{"formula": "Rb2PbGe2Te4", "sg": "C2/m, No. 12", "xc": "DFT-r2SCAN", "avg. NN distance at the Rb site (14 neighbors) [Å]": 4.035}